Calculated properties

r²SCAN predicts that RaBa₃Ta₂O₉ (space group P-3m1, trigonal) has a volume per atom of 17.4 Å^3/atom.
r²SCAN gives MgOs (space group P4/mmm, tetragonal) an E_f of 0.36 eV atom⁻¹.
r²SCAN predicts that WOs₈Pd (space group Amm2, orthorhombic) has a volume per atom of 14.2 Å^3/atom.
r²SCAN+D3 predicts that Bi₂HfTeO₇ (space group P1, triclinic) has a volume per atom of 15.0 Å^3/atom.